Computed values

1. BaCl2 in P-62m, -0.5% uniaxial strain along [11-20]: DFT-PBEsol (remark: without LO-TO splitting) maximum zone-center phonon frequency (no LO-TO splitting) 221 cm^-1
2. In2SbAs in P-4m2: DFT-r2SCAN (remark: without LO-TO splitting) maximum zone-center phonon frequency (no LO-TO splitting) 202 cm^-1
3. anatase-type zirconium oxide in No. 141, biaxially strained by -3% in the (110) plane: DFT (LDA) (remark: without LO-TO splitting) maximum zone-center phonon frequency (no LO-TO splitting) 640 cm^-1 [experiment: unstrained ZrO2 (monoclinic, P21/c): highest zone-centre phonon 757 cm⁻¹ (highest Raman-active mode, Raman spectroscopy)]
4. Ba2 Bi1 P1 Sr1 in No. 123: MACE-MPA-0 (machine-learned potential) (remark: without LO-TO splitting) maximum zone-center phonon frequency (no LO-TO splitting) 179 cm^-1
5. Al1 As1 In2 N2 in No. 156: DFT (LDA) (remark: without LO-TO splitting) maximum zone-center phonon frequency (no LO-TO splitting) 612 cm^-1
6. Mo1 Nb1 in No. 65, (001)-plane biaxial strain: -3%, cell clamped out of plane: DFT (LDA) (remark: doubtful: differences from other cells or methods may come from unequal k-meshes, smearings or other settings; without LO-TO splitting) maximum zone-center phonon frequency (no LO-TO splitting) 286 cm^-1
7. α-titanium in No. 194: DFT-r2SCAN (remark: without LO-TO splitting) maximum zone-center phonon frequency (no LO-TO splitting) 170 cm^-1
8. As3 Ga5 In1 P3 in No. 156: PET-OMat-S+D3(BJ) (machine-learned potential) (remark: without LO-TO splitting) maximum zone-center phonon frequency (no LO-TO splitting) 374 cm^-1
9. Cd3Zn5S5Se3 in Cm: Stillinger-Weber (force field) (remark: without LO-TO splitting) maximum zone-center phonon frequency (no LO-TO splitting) 440 cm^-1
10. Ga1 In1 Se1 Te1 in No. 187: PBE+D3 (remark: without LO-TO splitting) maximum zone-center phonon frequency (no LO-TO splitting) 300 cm^-1
11. Co1 Ge1 Li2 O4 in No. 10: rigid-ion Morse (force field) (remark: without LO-TO splitting) maximum zone-center phonon frequency (no LO-TO splitting) 803 cm^-1
12. F3 Rb1 Sn1 in No. 221, fixed CsSnF3 cell: SevenNet-l3i5 (machine-learned potential) (remark: without LO-TO splitting) maximum zone-center phonon frequency (no LO-TO splitting) 128 cm^-1